{"compound": "HfPtSi", "space_group": "Imm2, no. 44", "method": "WC", "density of states N(E) averaged over approximately E_F ± 0.2 eV [states/eV per atom]": 0.521}
{"compound": "Ga2MgSrZn", "space_group": "I-4m2, no. 119", "system": "(110) plane strained biaxially by +1.5%", "method": "rev-vdW-DF2", "density of states N(E) averaged over approximately E_F ± 0.2 eV [states/eV per atom]": 0.446, "strain energy per atom [meV/atom]": 2.742, "mean in-plane stress σ_∥ (positive = tensile) [GPa]": 1.353}